We ran r2SCAN+rVV10 on the reaction BH2* → BH* + H* (decomposition of an adsorbed fragment; the group's H moves to a surface Si atom that is two bonds from its site) at two neighbouring atoms of a step's edge (Si-BH2 and bare Si) on otherwise H-terminated 4H-SiC(000-1) with bilayer steps (lateral cell area of 2.62 nm²) and found that its H-Si bond length of the newly formed bond in the product is 1.50 Å.